Simulation summary

Calculations on triclinic AlGaHgSeTe<sub>3</sub> [P1, No. 1] with DFT-PBEsol yield a bulk modulus K of 32 GPa.
With SevenNet-0+D3(BJ) (machine-learned potential), we obtain for monoclinic CdMgS<sub>2</sub>Te<sub>2</sub>Zn<sub>2</sub> [Cm, No. 8] a bulk modulus K of 53 GPa.
Calculations on Ti6N [Cmmm] with MACE-MPA-0 (machine-learned potential) yield a bulk modulus K of 134 GPa.
With HSE06+D3(BJ), we obtain for monoclinic Br<sub>3</sub>Cl<sub>4</sub>I [Pm, No. 6] a bulk modulus K of 8 GPa.